{"compound": "HfAl2O5 glass", "system": "one triplet O2 molecule, at one cell's bottleneck, in a ring of 6 Al, 1 Hf and 7 O atoms, centred 1.85 Å from the nearest atom of the undisturbed glass, closest contact O to O 2.13 Å", "method": "r2SCAN+rVV10", "remark": "a learned potential made the glass; bonds of the glass change; the search can miss sites where the gas takes an electron or reacts; for the intact gas, which may also react with the glass; the gas is partly an ion, which semilocal DFT favours; some of the gas's spin passes to the glass; one of the path's saddles is unconfirmed, so the barrier may be too low; a lower path may be missing", "hopping distance for the barrier crossing [angstrom]": 1.9, "largest shift in position of a glass atom from before to after the hop [angstrom]": 2.2, "energy barrier for that single jump from its higher-energy side at coarser settings [eV]": 1.72, "migration energy E_m for that individual jump from its deeper side, computed with coarser settings [eV]": 2.04}
{"compound": "amorphous 1:2:1 indium-gallium-zinc oxide", "system": "O atom (bonded to 2 In and 1 Zn; 3.02 Å from the defect) at an O vacancy holding one H (charge -1; as H on metal; the missing O was bonded to 1 In and 2 Ga; nearest metals Ga at 1.9 Å, In at 2.0 Å, Ga at 2.5 Å, Zn at 2.7 Å and In at 3.1 Å)", "method": "LAK on r2SCAN geometries", "remark": "such values missed their lab check; a learned potential made the glass; metals trap two of the electrons, and in HSE06 such forms are almost never as stable as charge +1; includes a lasting rearrangement of the glass", "¹⁷O quadrupole coupling constant (C_Q) [MHz]": 5.51}
{"compound": "elementary step N2O* → NO* + N* on N(CH3)2-covered Mo(110) with 4.5 preadsorbed N(CH3)2 per nm²", "system": "1.12 nm² cell", "method": "harmonic transition-state theory on rev-vdW-DF2", "remark": "this method missed its lab check on clean surfaces' barriers; the layer rearranges into a higher form than its reference, and a lower one may exist; no saddle, as the path falls straight to the products", "lg(k_rev/s⁻¹) at 300 °C, site-normalised, unit coverages": -8.7}
{"compound": "hexagonal tantalum mononitride (TaN)", "space_group": "P-6m2, No. 187", "system": "Mn dissolved, rich limits set by the pure elements or spontaneous vacancies, ignoring other compounds", "method": "RPBE on r2SCAN geometries", "remark": "the same calculation in r2SCAN missed its lab check", "equilibrium activation energy Q for diffusion via N vacancies in the Ta-rich limit, measured from its lowest-energy site [eV]": 8.38, "Q (V_N mechanism, equilibrium, N-rich, from the most stable site) [eV]": 14.05}
{"compound": "beta-gallium(III) oxide", "system": "Ca_Ga–In_Ga center, charge +1, spin 1, on the Ga site with 6 O at a mean 2.00 Å and the Ga site with 6 O at a mean 2.00 Å, about C1 symmetry, nucleus: Ga with 4 O at 1.80 to 1.91 Å, 1.91 Å from the atom with the most spin", "method": "PBEsol on HSE06 geometries", "remark": "the isotropic part lacks core polarization", "⁶⁹Ga isotropic hyperfine coupling [MHz]": -29.7, "anisotropic part (A∥ − a_iso)/2 of the ⁶⁹Ga hyperfine interaction [MHz]": 0.83}
{"compound": "HF-mediated Si–O bond scission in aqueous SiF3-OAl(OH)2(H2O) (a molecular model of aluminum silicate)", "system": "3 further explicit waters, etchant at 1 mol/L, associative path", "method": "ωB97M-V/SMD//B3LYP-D4", "remark": "this method missed its lab check; the metal has fewer neighbors than in many solids, so may react far more easily than its film; the metal may hold too few waters; forms with a further bridge, which can be much lower, were left out", "gas-phase electronic energy component of the Gibbs free energy of activation at 25 °C [kJ mol⁻¹]": -15.3, "implicit-solvent correction to the activation free energy at 25 °C [kJ mol⁻¹]": 47.2, "ZPE correction to the activation free energy at 25 °C [kJ mol⁻¹]": 1.9, "thermal enthalpy contribution to ΔG‡ at 25 °C [kJ mol⁻¹]": -4.8, "activation entropy term −TΔS‡ at 25 °C [kJ mol⁻¹]": 10.0}
{"compound": "reaction Rh(CH2CHCH2)(CO)2* → Rh(CH2CCH2)(CO)2* + H* on Si-terminated MnP-type RhSi(011) (axes b < a < c) precovered with 12.6 Si per nm²", "system": "1.58 nm² cell", "method": "harmonic transition-state theory on r2SCAN+rVV10//rev-vdW-DF2", "remark": "the same calculation in rev-vdW-DF2 missed its lab check on clean surfaces' barriers; an adsorbed state may be short-lived; the barrier may be too high, as the path starts above the reactants' lowest state; the search may have missed a lower arrangement of the layer; may be too fast, as any rise to the separated fragments isn't counted", "log10 of the forward rate constant in s⁻¹ at 200 °C": -6.4, "log10 of the forward rate constant in s⁻¹ at 300 °C": -3.0, "log10 of the forward rate constant in s⁻¹ at 400 °C": -0.5}
{"compound": "Pd at an Ta site in a-Ta39Al14N47", "system": "mean over sites", "method": "RPBE on r2SCAN geometries", "remark": "not checked against measurements; a learned potential made the glass; some hops don't start from their lowest state; sites were chosen for an easy hop of the host's atom", "activation barrier for a jump into an adjacent vacant Ta site [eV]": 0.61}